Computed values

With r2SCAN meta-GGA, we obtain for FrAcF4 (P4/mmm) a mean Bader charge (Fr) of 0.93 e, a mean Bader charge (Ac) of 2.48 e and a mean Bader charge (F) of -0.85 e.
With r2SCAN+rVV10, we obtain for boron monosulfide (BS) (R3m, #160) a mean Bader charge (B) of 1.12 e and a mean Bader charge (S) of -1.12 e.